Calculations on an interstitial lithium atom in In₂Te₂Se (Cc) with r2SCAN+rVV10 (remark: may include the filling of a band) yield a single-atom lithium binding energy in the host of 1.01 eV and an intercalation voltage for one added Li atom of 1.01 V.
With r2SCAN+U, we obtain for an interstitial lithium atom in FeB₄O₇ (Fdd2) a single-atom lithium binding energy in the host of -0.74 eV, an intercalation voltage for one added Li atom of -0.74 V, a partial atomic volume of a single added Li atom of 5.2 Å3 and a net cell magnetic moment change ΔM for one added Li atom of -1 Bohr magnetons.